DFT results

With LC-ωPBE + transition-state theory with a kT/h prefactor, we obtain for threefold-coordinated Ge atom bonded to two Ge and one O, close to the GeO2/Ge(001) interface (0.9 Å into the Ge from interface 1, total charge 0, reaction: Ge• + HF → Ge-F + H) (remark: one path at one site in one model; a route with other bond changes is lower; the path isn't fully converged; more than one step, with one saddle converged; not checked against measurements) a log10(k_f/s⁻¹) with zero-point energy correction at 125 °C of -5.4 and a log10(k_f/s⁻¹) with zero-point energy correction at 400 °C of 2.3.